Computed values

[DFT (PBE)] β-Si3N4 in P63/m, +4.5% uniaxial strain along [11-20]: c lattice constant = 2.913 Å, mass density = 3.069 g/cm3, mean NN distance = 1.750 Å, minimum first-shell coordination distance d_min of Si = 1.742 Å, longest Si bond length in the first coordination shell = 1.777 Å, strain averaged over the two transverse directions = -1.153 %; vs measured: unstrained Si3N4 (β, P63/m): a = 7.586, c = 2.902 Å, density 3.1 g/cm³ (ceramic, hot-pressed)
[DFT (r2SCAN)] RbCuTiN₂ in P-4m2, uniaxially strained by -1.5% along [100]: c lattice constant = 6.516 Å, mass density = 4.496 g/cm3, mean NN distance = 2.192 Å, minimum first-shell coordination distance d_min of Rb = 2.918 Å, longest Rb bond length in the first coordination shell = 3.609 Å, strain averaged over the two transverse directions = 0.403 %